Calculated properties

RuNi3Si2(102) [Pmc21] was studied in RPBE, where its adsorption energy of H by RPBE equals -0.57 eV.

Hf5N2 [C2/c] was studied in RPBE, where its adsorption energy of H by RPBE equals -1.11 eV.

Nb2ZrSiC(130) [Cmcm] was studied in RPBE, where its adsorption energy of H by RPBE equals -1.07 eV.

Sn2NiPr(131) [Cmcm] was studied in RPBE, where its adsorption energy of H by RPBE equals -0.04 eV, its adsorption energy of S by RPBE equals -1.30 eV and its adsorption energy of H less that of S by RPBE equals 1.26 eV.

GaMg3N(100) [Pm-3m] was studied in RPBE, where its adsorption energy of H by RPBE equals -0.20 eV.

Ni5O6(10-1) [C2/m] was studied in RPBE, where its adsorption energy of H by RPBE equals -0.69 eV, its adsorption energy of O by RPBE equals 2.75 eV and its adsorption energy of H less that of O by RPBE equals -3.44 eV.

Ru2B3(10-10) [P63/mmc] was studied in RPBE, where its adsorption energy of H by RPBE equals -0.377 eV.

Within RPBE, the (110) surface of V2RuOs [Fm-3m] is found to have an adsorption energy of H by RPBE of -0.651 eV.

Within RPBE, chalcopyrite copper aluminium diselenide(110) is found to have an adsorption energy of H by RPBE of 0.57 eV.

Ga4Ti3Hf2(100) [Cmcm] (slab: large) was studied in RPBE, where its adsorption energy of H by RPBE equals -1.099 eV.

Co4Mn3Ge(001) [I4/mmm] was studied in RPBE, where its adsorption energy of H by RPBE equals -0.46 eV, its adsorption energy of OH by RPBE equals -0.36 eV and its adsorption energy of H less that of OH by RPBE equals -0.09 eV.

Within RPBE, HgPd2Rb2(0001) [R-3m] is found to have an adsorption energy of H by RPBE of 0.02 eV.

AuBa(102) [Pnma] (slab: large) was studied in RPBE (remark: relaxed again to a volume 8% larger than its try's), where its adsorption energy of H by RPBE equals -0.409 eV.

Within RPBE, L10 IrMn(101) [P4/mmm] (slab: large) is found to have an adsorption energy of H by RPBE of -0.52 eV, an adsorption energy of S by RPBE of -1.95 eV and an adsorption energy of H less that of S by RPBE of 1.43 eV.

Within RPBE, HfTeSe(0001) [P3m1] is found to have an adsorption energy of H by RPBE of 1.10 eV.

Zr5Sb4(10-10) [P63/mcm] was studied in RPBE, where its adsorption energy of H by RPBE equals -1.11 eV.

Within RPBE, the (010) surface of Sr3Pd2P3 [Cmcm] is found to have an adsorption energy of H by RPBE of -0.308 eV, an adsorption energy of CO by RPBE of -0.77 eV and an adsorption energy of H less that of CO by RPBE of 0.46 eV.

Within RPBE, Cu2LaSb2(112) [P4/nmm] (slab: large) is found to have an adsorption energy of H by RPBE of -0.412 eV, an adsorption energy of CO by RPBE of -0.56 eV and an adsorption energy of H less that of CO by RPBE of 0.15 eV.

rock-salt tantalum monocarbide(100) was studied in RPBE, where its adsorption energy of H by RPBE equals 0.14 eV, its adsorption energy of N by RPBE equals 0.35 eV and its adsorption energy of H less that of N by RPBE equals -0.216 eV.

AlCo3Si5(11-2) [C2/c] was studied in RPBE, where its adsorption energy of H by RPBE equals -0.487 eV, its adsorption energy of CO by RPBE equals -1.46 eV and its adsorption energy of H less that of CO by RPBE equals 0.97 eV.

Sb2TeS2(100) [Pnma] was studied in RPBE, where its adsorption energy of H by RPBE equals 1.17 eV.

The (112) surface of W2CoB2 [Immm] was studied in RPBE, where its adsorption energy of H by RPBE equals -0.62 eV.

L12 Pd3La(111) was studied in RPBE, where its adsorption energy of H by RPBE equals -0.547 eV, its adsorption energy of CO by RPBE equals -1.26 eV and its adsorption energy of H less that of CO by RPBE equals 0.71 eV.

Within RPBE, the (100) surface of MnZnGe [P4/nmm] (slab: large) is found to have an adsorption energy of H by RPBE of -0.11 eV, an adsorption energy of N by RPBE of 0.01 eV and an adsorption energy of H less that of N by RPBE of -0.123 eV.

Ga3IrBa(110) [Cmcm] (slab: large) was studied in RPBE, where its adsorption energy of H by RPBE equals -0.249 eV, its adsorption energy of CO by RPBE equals -1.24 eV and its adsorption energy of H less that of CO by RPBE equals 0.99 eV.

Ta3C2(01-17) [P-3m1] was studied in RPBE, where its adsorption energy of H by RPBE equals -1.103 eV.

BiMg2N(0001) [P63/mmc] was studied in RPBE, where its adsorption energy of H by RPBE equals -0.26 eV.

Within RPBE, YB(0001) [R-3m] is found to have an adsorption energy of H by RPBE of -0.84 eV, an adsorption energy of O by RPBE of -2.79 eV and an adsorption energy of H less that of O by RPBE of 1.95 eV.

The (11-21) surface of Zr3Cu4Si2 [P-62m] was studied in RPBE, where its adsorption energy of H by RPBE equals -0.83 eV, its adsorption energy of S by RPBE equals -2.64 eV and its adsorption energy of H less that of S by RPBE equals 1.81 eV.

The (010) surface of Ta2Nb3C4 [C2/m] (slab: large) was studied in RPBE, where its adsorption energy of H by RPBE equals -0.46 eV.

Within RPBE, Ga5CoSm(001) [P4/mmm] is found to have an adsorption energy of H by RPBE of 0.12 eV, an adsorption energy of OH by RPBE of -0.71 eV and an adsorption energy of H less that of OH by RPBE of 0.83 eV.

Sn2MgSr2Li(011) [P21/c] was studied in RPBE, where its adsorption energy of H by RPBE equals -0.35 eV, its adsorption energy of S by RPBE equals -2.10 eV and its adsorption energy of H less that of S by RPBE equals 1.75 eV.